| formula | case | theory | remark | result |
|---|---|---|---|---|
| bare TiN(100) surface | reaction Ru(EtCp)(NC4H4) → C11H12NRu* + H* (by C-H scission, on the surface's metal atoms; Ru(EtCp)(NC4H4) = (ethylcyclopentadienyl)(pyrrolyl)ruthenium) at a full inhibitor layer of acetylacetone (enol) (bound by Hacac → C5H7O2* + ½ H2; 3.4 per nm²), 1.78 nm² supercell | rev-vdW-DF2//r2SCAN+rVV10 | not checked against measurements; from a constrained structure, not a true saddle; its electronic state is in doubt | Ea from the adsorbed state 5.03 eV |
| α-cristobalite SiO2(101) with 4.9 OCH3 per nm² | reaction C-H* + RuO4 → C-(RuO4·H)*, 1.63 nm² cell | ωB97M-V//r2SCAN+rVV10 | r2SCAN+rVV10 missed its lab check on barriers; its electronic state is in doubt | Ea from the adsorbed state 1.01 eV; transition-state energy relative to the separated reactants 0.53 eV |
| a-HfO2 with an OH site density of 6.7 sites/nm² | reaction C5H10F3OSi* + H* → C5H11F3OSi at a full inhibitor layer of (dimethylamino)dimethyl(3,3,3-trifluoropropyl)silane (bound by SiMe2(C2H4CF3)(NMe2) + H* → SiC5H10F3* + C2H7N; 1.7 per nm²), 1.19 nm² supercell | rev-vdW-DF2//r2SCAN+rVV10 | r2SCAN+rVV10 missed its lab check on layers' densities and losses; one patch of a glass that a learned potential made | activation energy (E_act) 0.70 eV; ΔE_rxn (adsorbed products) 0.65 eV; reaction energy including product desorption 2.02 eV; product desorption energy 1.37 eV |
| Si(100)-(2×1), with one H on each dimer atom, carrying the product of Ru(PhEt)(Et-chd) → Ru(PhEt)* + Et-chd | reaction RuH(PhEt)* + H2 → RuH(H2)* + PhEt, 1.18 nm² supercell | ωB97M-V//r2SCAN+rVV10 | not checked against measurements; a lower path may exist; the precursor's own reaction is doubtful; the products lie above the transition state | Ea from the adsorbed state 1.60 eV; transition-state energy relative to the separated reactants 1.47 eV |